First-principles data

| Crystal | Case | Method | Remark | Isotropic ¹³C hyperfine coupling constant [MHz] | Dipolar ¹³C hyperfine coupling constant T (A∥ = a_iso + 2T) [MHz] |
|---|---|---|---|---|---|
| 4H-silicon carbide | substitutional Cd on the Si site, 4H polytype, charge -1, spin 1/2, on the hexagonal site of Si, about C1 symmetry, nucleus: C with 4 Si at 1.87 to 1.89 Å, 2.87 Å from the atom with the most spin, mean of 2 alike | r²SCAN on HSE06 geometries | in a test radical the isotropic part was over 25% off the all-electron value | 11.4 | 3.84 |